CdS (space group P6₂22) by Boltzmann transport with scattering in proportion to the density of states (r2SCAN's bands fitted to HSE06's, with spin-orbit coupling) => p-type Seebeck coefficient S (p = 10²¹ cm⁻³, T = 600 K, τ⁻¹ ∝ DOS) -48 uV/K
HgCd4S5 (space group I-4), temperature: 600, bands: hse06, doping: 21 by Boltzmann transport with scattering in proportion to the density of states (r2SCAN's bands fitted to HSE06's, with spin-orbit coupling) => p-type Seebeck coefficient S (p = 10²¹ cm⁻³, T = 600 K, τ⁻¹ ∝ DOS) 78 uV/K